tetragonal Co₂RbF₇ in I4₁/amd, no. 141 / r2SCAN+U / V/N: 13.9 Å³/atom